compound; space group; case; method; minimum Ru–P interatomic distance in charge state +1 [Å]; off-center displacement of Ru (charge state +1) [Å]; minimum Ru–P interatomic distance in charge state 0 [Å]; off-center displacement of Ru (charge state 0) [Å]
InAlP2; P-4m2, tetragonal; Ru incorporated on the In sublattice (Ru_In); r²SCAN; 2.30; 0.02; 2.31; 0.01